First-principles data

| Formula | Symmetry | System | Functional | Total net spin on aluminum atoms [electrons] | Total net spin on beryllium atoms [electrons] | Total net spin on nitrogen atoms [electrons] |
|---|---|---|---|---|---|---|
| wurtzite AlN | P63mc | Be on Al's site next to Be on Al's site, charge -1, spin 1/2, about Cs symmetry | DFT-HSE06 | 0.01 | 0.01 | 0.98 |